First-principles data

DFT (r2SCAN) gives a (101̄1) slab of SiTa₂V₃ in P6₃/mmc a γ_surf of 2.79 J/m^2.

r²SCAN+rVV10 gives a (010) slab of Cl₅Ga₂NO₂ in P1̄ a γ_surf of 0.08 J/m^2.